According to r²SCAN + spin-orbit coupling, Ca₂ZnMoN₄ (Pmn2₁, No. 31) has an Eg (r2SCAN+SOC) of 2.61 eV. According to r²SCAN, La₂PdAl (R3m, No. 160) has a ρλ figure of merit along the worst transport axis of 16.4 ×10⁻¹⁶ Ω m². According to r²SCAN, Ti3Rh2Pt2 (C2/m) has a real permittivity ε′ at 633 nm of 11 and an imaginary part of the relative permittivity at 633 nm of 27. At the r²SCAN level, Rb2MnIr3O12 (R-3m) shows a magnetization of 0.12 T and a spin polarization P at the Fermi energy of 39 %.